Calculated properties

## HfTi2Rh3 (space group P4/mmm, #123)
r²SCAN results
imaginary part of the interband dielectric function at 0.5 eV: 75
imaginary part of the interband dielectric function at 0.75 eV: 47
imaginary part of the interband dielectric function at 1 eV: 34
imaginary part of the interband dielectric function at 1.25 eV: 31
imaginary part of the interband dielectric function at 1.5 eV: 26
imaginary part of the interband dielectric function at 2 eV: 19

## YZrCu3 (space group Cmcm)
r²SCAN results
product of resistivity and electron mean free path along the least favourable axis: 33.4 ×10⁻¹⁶ Ω m²
degree of spin polarization of the current: 7 %